Simulation summary

GaAlAsSb (Pmm2, no. 25) by r2SCAN (remark: doubtful: it includes the strain energy of another functional's geometry) -> ΔH<sub>f</sub> -0.35 eV atom⁻¹
CsInHf<sub>2</sub>O<sub>6</sub> (P4/mmm, no. 123) by MACE-MPA-0 (machine-learned potential) -> ΔH<sub>f</sub> -2.58 eV atom⁻¹
YSc<sub>2</sub>InN<sub>4</sub> (R-3m, no. 166) by LDA (remark: doubtful: it includes the strain energy of another functional's geometry) -> ΔH<sub>f</sub> -1.69 eV atom⁻¹
PbSiGe<sub>2</sub> (P-4m2, no. 115) by LDA -> ΔH<sub>f</sub> 0.18 eV atom⁻¹
BaPbH<sub>6</sub> (R-3m, no. 166) by SevenNet-0 (machine-learned potential) -> ΔH<sub>f</sub> 0.02 eV atom⁻¹
Li<sub>2</sub>BiPF<sub>12</sub> (P-1, no. 2) by PW91 (remark: doubtful: it includes the strain energy of another functional's geometry) -> ΔH<sub>f</sub> -2.45 eV atom⁻¹
Ag<sub>2</sub>FeMn<sub>3</sub>O<sub>8</sub> (Pmc2<sub>1</sub>, no. 26) by PBE+U -> ΔH<sub>f</sub> -1.47 eV atom⁻¹
Mn<sub>2</sub>STe (Cm, no. 8) by r2SCAN (remark: doubtful: it includes the strain energy of another functional's geometry) -> ΔH<sub>f</sub> -0.70 eV atom⁻¹
Sr<sub>3</sub>Ti<sub>2</sub>SnO<sub>9</sub> (P4/mmm, no. 123) by PBEsol (remark: doubtful: it includes the strain energy of another functional's geometry) -> ΔH<sub>f</sub> -3.10 eV atom⁻¹
Cu2MgSiO4 (P-3m1) by r2SCAN (remark: doubtful: it includes the strain energy of another functional's geometry) -> ΔH<sub>f</sub> -1.43 eV atom⁻¹
PbTi2GeO6 (P4mm) by PBEsol (remark: doubtful: it includes the strain energy of another functional's geometry) -> ΔH<sub>f</sub> -2.32 eV atom⁻¹
Sc<sub>4</sub>InN<sub>5</sub> (R-3m, no. 166) by SCAN (remark: doubtful: it includes the strain energy of another functional's geometry) -> ΔH<sub>f</sub> -1.75 eV atom⁻¹
YAuOSe (R3m, no. 160) by PBEsol -> ΔH<sub>f</sub> -1.51 eV atom⁻¹
TiPt<sub>2</sub>Se<sub>6</sub> (P-3m1, no. 164) by rev-vdW-DF2 -> ΔH<sub>f</sub> -0.62 eV atom⁻¹
Mg<sub>3</sub>Zn<sub>4</sub>O<sub>7</sub> (R3m, no. 160), R3m site ordering, fraction of unlike pairs = 14% by PBEsol (remark: doubtful: it includes the strain energy of another functional's geometry) -> ΔH<sub>f</sub> -1.90 eV atom⁻¹
Nb<sub>6</sub>AlSb (Pm-3, no. 200) by PBE+D2 (remark: doubtful: it includes the strain energy of another functional's geometry) -> ΔH<sub>f</sub> -0.22 eV atom⁻¹
W<sub>4</sub>SSe<sub>7</sub> (P3m1, no. 156) by PBE+D3(BJ) -> ΔH<sub>f</sub> -0.61 eV atom⁻¹
AlB3N4 (Pmm2) by MACE-MPA-0 (machine-learned potential) (remark: doubtful: it includes the strain energy of another functional's geometry) -> ΔH<sub>f</sub> -0.88 eV atom⁻¹
CoCu (P-6m2, no. 187) by PBE -> ΔH<sub>f</sub> 0.16 eV atom⁻¹
LaSb<sub>3</sub>O<sub>8</sub> (Cm, no. 8) by LDA (remark: doubtful: it includes the strain energy of another functional's geometry) -> ΔH<sub>f</sub> -1.87 eV atom⁻¹
ErS<sub>2</sub> (P4/nmm, no. 129) by r2SCAN (remark: doubtful: it includes the strain energy of another functional's geometry) -> ΔH<sub>f</sub> -1.91 eV atom⁻¹
MgHgZn3Se5 (R3m) by PBE -> ΔH<sub>f</sub> -0.69 eV atom⁻¹
KCuZrS3 (Cmcm) by PET-OMAD-S+D3(BJ) (machine-learned potential) -> ΔH<sub>f</sub> -1.43 eV atom⁻¹
MgCd<sub>2</sub>ZnSe<sub>4</sub> (P1, no. 1) by PBEsol -> ΔH<sub>f</sub> -0.74 eV atom⁻¹
Fe<sub>7</sub>Co<sub>5</sub>Ni<sub>2</sub> (P2/m, no. 10) by MACE-MPA-0 (machine-learned potential) -> ΔH<sub>f</sub> -0.02 eV atom⁻¹
ZrTiV<sub>2</sub>Si<sub>4</sub> (Pmm2, no. 25) by r2SCAN -> ΔH<sub>f</sub> -0.42 eV atom⁻¹
SnGeSi4 (Imm2) by PBE (remark: doubtful: it includes the strain energy of another functional's geometry) -> ΔH<sub>f</sub> 0.11 eV atom⁻¹
Cd2SSe (P4/mmm) by r2SCAN+rVV10 (remark: doubtful: it includes the strain energy of another functional's geometry) -> ΔH<sub>f</sub> -0.68 eV atom⁻¹
K2CrMnF10 (Pmc21) by PBE+U -> ΔH<sub>f</sub> -2.82 eV atom⁻¹
HfZr2TiO8 (C2/m) by LAK -> ΔH<sub>f</sub> -3.71 eV atom⁻¹
CoCu<sub>3</sub> (Cmmm, no. 65) by SevenNet-0 (machine-learned potential) -> ΔH<sub>f</sub> 0.11 eV atom⁻¹
B2 LuAu (Pm-3m, no. 221) by PET-MAD-S 1.6 (machine-learned potential) -> ΔH<sub>f</sub> -0.92 eV atom⁻¹